Calculated properties

When borosilicate glass with four B to 15 Si is calculated with r²SCAN on r²SCAN+rVV10 cells (remark: the glass is a bond-switching model), the static dielectric constant is 3.62 and the electronic dielectric constant is 2.11.
We ran r²SCAN on r²SCAN+rVV10 cells on amorphous La2Hf2O7 (remark: a learned potential made the glass) and found that its static dielectric constant is 21.91 and its electronic dielectric constant is 4.13.
We ran r²SCAN on r²SCAN+rVV10 cells on amorphous CaMgSi2O6 (remark: a learned potential made the glass) and found that its static dielectric constant is 7.91 and its electronic dielectric constant is 2.63.
We ran r²SCAN on r²SCAN+rVV10 cells on amorphous-phase InGaZnO₄ (remark: a learned potential made the glass) and found that its static dielectric constant is 12.60 and its electronic dielectric constant is 3.97.